At the HSE06 hybrid DFT level, Na$_2$ZnNb(PO$_4$)$_3$ in Cc shows an energy of formation of -2.3 eV/atom.
At the r2SCAN meta-GGA level, CsSbO$_2$ in C2/c shows an energy of formation of -1.6 eV/atom.